Simulation summary

crystal; symmetry; functional; result
ZrVIr; No. 38; DFT-r2SCAN; "zirconium 4d density of states at the Fermi energy per eV per zirconium atom 0.47; vanadium 3d density of states at the Fermi energy per eV per vanadium atom 0.78; iridium 5d density of states at the Fermi energy per eV per iridium atom 0.32"
RhPd; No. 156; DFT-r2SCAN; "rhodium 4d density of states at the Fermi energy per eV per rhodium atom 1.67; palladium 4d density of states at the Fermi energy per eV per palladium atom 1.33"
Co6Ni8Pt; No. 148; DFT-r2SCAN; "cobalt 3d density of states at the Fermi energy per eV per cobalt atom 1.01; nickel 3d density of states at the Fermi energy per eV per nickel atom 0.91; platinum 5d density of states at the Fermi energy per eV per platinum atom 0.43"
Sr5Rh2Sb; I4/mcm; DFT-r2SCAN; "strontium 4d density of states at the Fermi energy per eV per strontium atom 0.32; rhodium 4d density of states at the Fermi energy per eV per rhodium atom 0.24; antimony 5s density of states at the Fermi energy per eV per antimony atom 0.033; antimony 5p density of states at the Fermi energy per eV per antimony atom 0.22"